First-principles data

Q: What does RPBE give for the (110) surface of FeCo4Al3 (space group Im-3m) (slab: large)?
A: The O adsorption energy (RPBE) is -0.534 eV.